Calculated properties

r2SCAN+rVV10 gives thallous bromide (TlBr) (space group Cmcm, No. 63) (remark: without LO-TO splitting) a highest-frequency Γ mode without LO–TO splitting of 83 cm-1.
r²SCAN predicts that TiLiAs (space group Pnma, No. 62) has a maximum phonon frequency ω_max at the Gamma point (no NAC) of 485 cm-1, a lowest optical phonon frequency of 115 cm-1 and a r.m.s. frequency √⟨ω²⟩ of the vibrational modes of 301 cm-1.